Simulation summary

| compound | symmetry | case | functional | theoretical minimum direct band gap [eV] | experiment |
|---|---|---|---|---|---|
| BaZrO2I2 | P4mm | using the SrZrO2I2 cell parameters | HSE06@PBE | 3.281 | - |
| ordered Cd0.75Zn0.25Se0.25Te0.75 | R3m | 1.5 GPa | r2SCAN | 0.907 | - |
| ordered In1.5Al0.5BN3 | Cm | 5 GPa | PBE0@PBE | 2.472 | - |
| zinc metasilicate | Cm | -1% (001) biaxial strain | PBEsol | 1.036 | - |
| Zn2TeSe | P-4m2 | +1% biaxial strain in the (100) plane | PBE | 0.755 | unstrained ZnSe0.5Te0.5 (alloy, F-43m): band gap 2.12 eV |
| rock-salt PbTe | Fm-3m | - | HSE06 | 1.239 | smallest direct gap 0.32 eV (rocksalt, 300 K) |
| CdV2O6 | Fm-3m | - | r2SCAN | 0.267 | - |
| LiCl | I4/mmm | - | r2SCAN+rVV10 | 6.549 | LiCl (NaCl structure, Fm-3m): band gap 9.4 eV |
| bismuth oxyselenide | I4/mmm | +1.2% (110) biaxial strain | LDA | 1.298 | - |
| CdZnO2 | P3m1 | on the lattice of HgZnO2 | HSE06+D3(BJ) | 1.305 | - |
| ordered Hf0.25Ti0.75O2 | P2/m | - | WC | 2.023 | - |
| galena (PbS) | Fm-3m | +3.6% uniaxial strain along [111] | GW (G₀W₀@PBE) | 0.807 | unstrained PbS (rocksalt, Fm-3m): smallest direct gap 0.41 eV (300 K, direct) |